First-principles data

* amorphous In-Zn oxide (In:Zn = 1:2), Zn atom (bonded to 3 O; 2.83 Å from the defect) at an O vacancy holding one H (charge -1; as H on metal; the missing O was bonded to 1 In and 3 Zn; nearest metals In at 1.9 Å, Zn at 1.9 Å, Zn at 2.3 Å, Zn at 2.4 Å and Zn at 3.6 Å): DFT-r2SCAN (remark: such values missed their lab check; a learned potential made the glass; it may ionize in a larger cell; metals trap two of the electrons, and in HSE06 such forms are almost never as stable as charge +1) zinc-67 quadrupolar coupling C_Q 45.5 MHz, ηQ 0.29